Simulation summary

1. zirconium(III) iodide (C2/m): r2SCAN+D4 enthalpy of formation -1.1 eV atom⁻¹ [measured: ZrI3 (phase not stated): formation enthalpy = -397.48 kJ/mol (298 K)]
2. MgPt4Zn3 (P4/mmm): r2SCAN enthalpy of formation -0.7 eV atom⁻¹
3. NbFeCoZn (F-43m): r2SCAN enthalpy of formation -0.1 eV atom⁻¹
4. Li6AlSi (R-3m): PBE enthalpy of formation -0.2 eV atom⁻¹